α-cristobalite SiO2(101) with 4.9 single silanols per nm², band of the O-H stretch of OH bonded to Sn (3 modes per cell) at the reacting site before the step Sn-O-H* + HfCl4 → Sn-O-HfCl3* + HCl (earlier: SnCl4 binds at O-H and loses Cl as HCl, then H2O replaces the grafted group's Cl with OH, releasing HCl (three times)), 1.6 nm² cell
functional: r²SCAN+rVV10
remark: such values missed their lab check in r2SCAN+rVV10
lower end of the band's harmonic frequency range: 3760 1/cm
maximum harmonic wavenumber among the band's modes: 3801 1/cm